Calculated properties

SCAN+rVV10 run on ScGa3C3 (P63/mmc, hexagonal) finished: harmonic mean of the directional hole effective masses = 0.360 m_e
LDA run on Sr3PbS4 (P4/mmm, tetragonal) finished: harmonic mean of the directional hole effective masses = 0.199 m_e
r²SCAN run on BaZrS4 (C2/c, monoclinic) (remark: doubtful) finished: harmonic mean of the directional hole effective masses = 1.246 m_e
r²SCAN run on MgGeO3 (magnesium metagermanate) (R3, rhombohedral), R3 configuration, 88% heteroatomic pairs (remark: doubtful) finished: harmonic mean of the directional hole effective masses = 2.402 m_e
PBEsol run on CsPbIBr2 (cesium lead iodide dibromide) (Cmc21, orthorhombic) (remark: doubtful) finished: harmonic mean of the directional hole effective masses = 0.716 m_e
LAK run on KBa2BiO5 (Immm), -0.5% biaxial strain in the (010) plane (remark: doubtful) finished: harmonic mean of the directional hole effective masses = 1.908 m_e
PBEsol run on MgB4 (magnesium tetraboride) (Pnma, orthorhombic), under biaxial strain of +2.4% in the (001) plane (remark: doubtful: the gap is so narrow that the bands may be inverted) finished: harmonic mean of the directional hole effective masses = 0.174 m_e
optPBE-vdW run on Zn5SeTe4 (I-4, tetragonal) finished: harmonic mean of the directional hole effective masses = 0.175 m_e, optical transition energy (median) = 4.179 eV
rev-vdW-DF2 run on Sn2SiSSe5 (P3m1) (remark: doubtful: the gap is so narrow that the bands may be inverted) finished: harmonic mean of the directional hole effective masses = 0.943 m_e
r²SCAN run on AuIF6 (R-3, rhombohedral) finished: harmonic mean of the directional hole effective masses = 0.496 m_e, total energy with respect to the Immm structure = 0.00 meV per atom
TASK run on SnIBr2 (C2/m, monoclinic) finished: harmonic mean of the directional hole effective masses = 2.606 m_e
MVS run on CsKCa2As2 (P4mm) finished: harmonic mean of the directional hole effective masses = 0.990 m_e, optical transition energy (median) = 4.673 eV
EV93 run on Li2YScTe4 (Imma, orthorhombic) finished: harmonic mean of the directional hole effective masses = 0.379 m_e
r²SCAN run on Sr3Ca3HfO8 (C2/m, monoclinic) (remark: doubtful) finished: harmonic mean of the directional hole effective masses = 1.212 m_e
r²SCAN run on Ge4SeTe3 (Pm, monoclinic), +1.6% [100] uniaxial strain (remark: doubtful: the gap is so narrow that the bands may be inverted) finished: harmonic mean of the directional hole effective masses = 0.129 m_e
SCAN+rVV10 run on In2GeCl6 (P-3m1, trigonal) finished: harmonic mean of the directional hole effective masses = 1.024 m_e
LDA run on BiAlO3 (R3m, rhombohedral) finished: harmonic mean of the directional hole effective masses = 1.379 m_e
GAM run on MgCd4Zn3S8 (P3m1, trigonal), +1.6% [0001] uniaxial strain finished: harmonic mean of the directional hole effective masses = 0.617 m_e
MGGAC run on Na2SiN2 (C2/m, monoclinic), using the Na2CN2 cell parameters finished: harmonic mean of the directional hole effective masses = 1.558 m_e
LDA run on cubic barium zirconium oxide (Pm-3m, cubic), under biaxial strain of -1% in the (110) plane finished: harmonic mean of the directional hole effective masses = 1.203 m_e
PBEsol run on BaGa2B2O7 (Cmcm, orthorhombic) (remark: doubtful) finished: harmonic mean of the directional hole effective masses = 2.094 m_e
HSE06 run on NaYAg2Cl6 (R3, rhombohedral), at 6 GPa (remark: doubtful) finished: harmonic mean of the directional hole effective masses = 2.393 m_e
r2SCAN+D4 run on BaBi2O4 (R-3m, rhombohedral) finished: harmonic mean of the directional hole effective masses = 1.244 m_e
rVV10 run on RuN3O3I (P63mc, hexagonal), using the RuN3O3Br cell parameters (remark: doubtful) finished: harmonic mean of the directional hole effective masses = 2.663 m_e